Computed values

ωB97M-V//ωB97X-D3(BJ) gives the gas-phase dissociative ionization e⁻ + SiCl2(NMe2)2 → SiCl2(NMe2)⁺ + NMe2 + 2 e⁻ (remark: not checked against measurements) a thermochemical threshold at 0 K of 10.80 eV.
CCSD(T)//ωB97X-D3(BJ) predicts that the gas-phase dissociative ionization e⁻ + SnMe2(vinyl) → SnMe(vinyl) + CH3⁺ + 2 e⁻ (remark: not checked against measurements) has a thermochemical threshold at 0 K of 11.39 eV.